Computed values

| Formula | Symmetry | Functional | λ_dip (reflectance) [nm] | dip reflectivity R_dip [%] |
|---|---|---|---|---|
| cubic PdGe2 (palladium germanide) | Fm-3m | r2SCAN meta-GGA | 630 | 58 |